First-principles data

We ran DFT-PBE on the neutral point defect V_Ti (site 2 of 2) in Ge1 Si1 Ti2 [Pmmm, no. 47] (-1.2% biaxial epitaxial strain on (100) (ordered-phase indexing), 32-atom simulation cell) and found that its DOS within ~0.4 eV of EF is 0.689 states/eV per atom.
When the point defect Al_Zn (10-fold site) in Lu2 Zn17 [R-3m, no. 166] (site fraction 1/34) is calculated with DFT-r2SCAN, the DOS within ~0.4 eV of EF is 0.199 states/eV per atom.
When Bi substituting for Ta (3-fold site) in Ta3CN2 [Amm2] (5.56% Bi) is calculated with DFT-PBEsol, the DOS within ~0.4 eV of EF is 0.282 states/eV per atom.
We ran DFT-r2SCAN on La1 Pb1 Si1 Zn3 [P6_3/mmc, no. 194] (remark: doubtful) and found that its DOS within ~0.4 eV of EF is 0.423 states/eV per atom.
We ran DFT-r2SCAN on a neutral N interstitial in CuAu7 [Fm-3m] (32-atom cell) and found that its DOS within ~0.4 eV of EF is 0.328 states/eV per atom.
We ran DFT (LDA) on the point defect Sb_Ge (site 2 of 3) in Ge7 Si1 [R3, no. 146] (7.14% Sb doping) and found that its DOS within ~0.4 eV of EF is 0.306 states/eV per atom.
We ran DFT-PBE on Si3 Sn2 [Cm, no. 8] and found that its DOS within ~0.4 eV of EF is 0.135 states/eV per atom.
When the point defect Al_W in S3 Ta1 Te1 W1 [P3m1, no. 156] (site fraction 1/4) is calculated with rev-vdW-DF2 (remark: doubtful), the DOS within ~0.4 eV of EF is 0.488 states/eV per atom.
When N5 Ti3 Zr2 [R-3m, no. 166] is calculated with DFT-r2SCAN, the DOS within ~0.4 eV of EF is 0.363 states/eV per atom.
When the neutral point defect V_Mo in Mo1 Si4 W1 [C2/m, no. 12] (36-atom simulation cell) is calculated with WC, the DOS within ~0.4 eV of EF is 0.132 states/eV per atom.
When Al6SiGe [P-6m2] is calculated with DFT-PBE, the DOS within ~0.4 eV of EF is 0.437 states/eV per atom.
We ran DFT (LDA) on the point defect Nb_Ti in Mo1 N2 Ti1 [P-6m2, no. 187] (25% Nb doping) and found that its DOS within ~0.4 eV of EF is 0.264 states/eV per atom.